Compound & Space group & System & Theory & Remark & Substitution energy [eV] \\
\hline
Ba2InGa3Ge4 & P-4m2 & Zn substituting for In, 1 in 4 & DFT (PBEsol) & doubtful & -0.29 \\
AgAlO2 & Pna21 & Br substituting for O (2-fold site), 1 in 16 & HSE06 hybrid DFT & - & 3.61 \\
rock-salt SnSe & Fm-3m & As substituting for Se, 1 in 16 & optB86b-vdW & doubtful: it includes the strain energy of another functional's geometry & 0.93 \\
Zn$_{5}$CdTe$_{6}$ & P$\bar{4}$m2 & gallium replacing zinc (site 3 of 3), 1 in 10 & TM & doubtful: it includes the strain energy of another functional's geometry & 1.08 \\
rock-salt PbTe & Fm-3m & V substituting for Pb, 1 in 16 & MACE-MPA-0 (machine-learned potential) & - & 1.12 \\
Al$_{5}$InSrBa$_{4}$ & P$\bar{6}$m2 & yttrium replacing barium (14-fold site), 1 in 12 & DFT (PBEsol) & doubtful & -0.26 \\
ScGa2Al3N6 & P3m1 & P substituting for N (site 4 of 6), 1 in 18 & DFT (PBEsol) & - & 2.78 \\
NbTiPb$_{2}$O$_{6}$ & Fm$\bar{3}$m & bismuth replacing lead, 1 in 8 & HSE06 hybrid DFT & - & 2.64 \\
NiV$_{3}$ & Pm$\bar{3}$n & tungsten replacing nickel, 1 in 8 & r2SCAN meta-GGA & - & 0.69 \\
LiNbO3-type TiMgO$_{3}$ & R3c & indium replacing titanium, 1 in 8 & r2SCAN meta-GGA & - & 7.26 \\
Al2Ti2GeO9 & C2/m & F substituting for O (site 1 of 7), 1 in 18 & SevenNet-l3i5 (machine-learned potential) & - & -0.21 \\
NbAs$_{2}$ & C2/m & iron replacing arsenic (8-fold site), 1 in 24 & HSE06 hybrid DFT & - & 2.60 \\
AlGa$_{7}$Se$_{5}$S$_{3}$ & P3m1 & indium replacing gallium (site 4 of 7), 1 in 21 & r2SCAN+D3(BJ) & - & 0.10 \\
TaSi2 & P3212 & Au substituting for Si, 1 in 18 & WC & doubtful: it includes the strain energy of another functional's geometry & 1.57 \\
NiPd$_{2}$Co & Cmmm & platinum replacing nickel, 1 in 8 & r2SCAN meta-GGA & doubtful: the cell isn't fully relaxed & -0.44 \\
Al$_{2}$Ta$_{4}$CN & P$\bar{3}$m1 & oxygen replacing nitrogen, 1 in 4 & HSE06 hybrid DFT & doubtful & -0.26 \\
α-Li$_{3}$N & - & sulfur replacing nitrogen, 1 in 8 & r2SCAN meta-GGA & - & -1.07 \\
WV$_{2}$ & I4/mmm & chromium replacing vanadium, 1 in 18 & r2SCAN meta-GGA & - & 0.26 \\
Ni$_{4}$CaO$_{8}$ & R$\bar{3}$m & sulfur replacing oxygen (site 1 of 2), 1 in 16 & DFT (PBEsol) & - & 1.08 \\
Zn$_{4}$KP$_{3}$ & R$\bar{3}$m & selenium replacing phosphorus (6-fold site), 1 in 12 & HSE06 hybrid DFT & doubtful: it includes the strain energy of another functional's geometry & -0.02 \\
Ag$_{2}$AuCa$_{4}$ & R$\bar{3}$m & copper replacing silver, 1 in 8 & r2SCAN meta-GGA & - & 0.57 \\
CdCs$_{3}$Br$_{5}$ & I4/mcm & zinc replacing cadmium, 1 in 4 & HSE06 hybrid DFT & - & -0.31 \\
BiAgCa & Cmc2$_{1}$ & platinum replacing silver, 1 in 8 & AM05 & doubtful: it includes the strain energy of another functional's geometry & -0.40 \\
Hf3AlN & Cmcm & Ag substituting for Hf (14-fold site), 1 in 18 & PET-OMAD-S (machine-learned potential) & - & 2.34 \\
In$_{3}$Ag$_{2}$RhLa$_{3}$ & P31m & zinc replacing indium, 1 in 9 & r2SCAN+SOC & - & 0.71 \\
MoW$_{2}$NbTe$_{8}$ & Pmm2 & iodine replacing tellurium (next to 1 Nb and 2 W), 1 in 16 & SCAN & doubtful: it includes the strain energy of another functional's geometry & -0.06 \\
SiO$_{2}$ & C2/c & niobium replacing silicon (site 1 of 2), 1 in 18 & DFT-LDA & doubtful: it includes the strain energy of another functional's geometry & 3.00 \\
GeS2 & I-42d & Bi substituting for S, 1 in 20 & HSE06 hybrid DFT & - & 1.53 \\
W3CoB3 & Cmcm & Mo substituting for W (15-fold site), 1 in 18 & r2SCAN meta-GGA & - & -0.20 \\
Al$_{6}$Co$_{5}$Rh & P4/mmm & tin replacing aluminum (site 1 of 3), 1 in 24 & DFT (PBEsol) & - & 1.72 \\
MoCrY$_{2}$CSi$_{2}$ & Cm & tungsten replacing chromium, 1 in 4 & r2SCAN meta-GGA & - & -0.19 \\
AuPd & C2/m & zinc replacing gold, 1 in 18 & DFT (PBEsol) & - & -1.07 \\